{"formula": "HfO2 (hafnium oxide)", "sg": "Pca21, #29", "case": "fluorine–yttrium complex (F_O–Y_Hf), charge +1, spin 1/2, on the O site with 3 Hf at a mean 2.10 Å, about C1 symmetry, nucleus: O with 3 Hf at 2.09 to 2.17 Å, 2.7 Å from the atom with the most spin", "xc": "DD-PBE0 on HSE06 geometries", "remark": "the electron may be partly the host's own", "¹⁷O isotropic hyperfine coupling constant [MHz]": -6.83, "uniaxial hyperfine constant b of the oxygen-17 nucleus (A∥ = a + 2b) [MHz]": -7.98, "¹⁷O quadrupole coupling constant [MHz]": 0.88, "Voronoi spin population of the atom [electrons]": 0.045}